| crystal | method | remark | result |
|---|---|---|---|
| Er2Pt on GaSb(110) | r2SCAN with HSE06 band edges | this method failed its lab check; 4f levels left out | Schottky barrier to the conduction band 0.13 eV; Schottky barrier to the valence band 0.41 eV |
| I4/mcm CuAl2(211) on R-3m B6As(10-11) | r2SCAN+rVV10 with HSE06 band edges | this method failed a lab check: a barrier's change between two metals on one substrate | Schottky barrier to the conduction band 1.29 eV; Schottky barrier to the valence band 2.10 eV |
| L12 CuAu3(110) on top of rhombohedral BaTiO3(11-20) | r2SCAN+rVV10 with HSE06 band edges | this method failed a lab check: a barrier's change between two metals on one substrate | Schottky barrier to the conduction band 0.64 eV; Schottky barrier to the valence band 3.03 eV |
| AlF3(11−20) with a Rh(001) overlayer | r2SCAN+rVV10 with HSE06 band edges | - | Schottky barrier to the conduction band 3.34 eV |